First-principles data

Formula	Space group	Method	Electron effective mass m* [m0]
hexagonal GeSiO4	P-6m2, no. 187	r2SCAN meta-GGA	0.52